| compound | symmetry | method | remark | highest Γ-point phonon frequency [1/cm] |
|---|---|---|---|---|
| La2FeSn | R3m | DFT-HSE06 | not the ground state; doubtful: it relaxed to a cell whose proportions differ from the given one's by over 8%; without LO-TO splitting | 199 |